| Compound | Space group | Method | Formation energy from the elements [eV atom⁻¹] |
|---|---|---|---|
| Ag2Zn3O4 | Cc, no. 9 | r2SCAN meta-GGA | -1.12 |